Computed values

* fivefold site of GaF$_{3}$(01$\bar{1}$2), reaction Ga* + 3 F* + Zn(C2H5)2(g) → Ga vacancy + GaF2(C2H5)(g) + ZnF(C2H5)(g) at a top Ga atom (originally bonded to 5 F), 2.01 nm² cell: ωB97M-V//r2SCAN+rVV10 (remark: r2SCAN+rVV10 missed its lab check on which materials etch) net reaction energy per atom removed 3.82 eV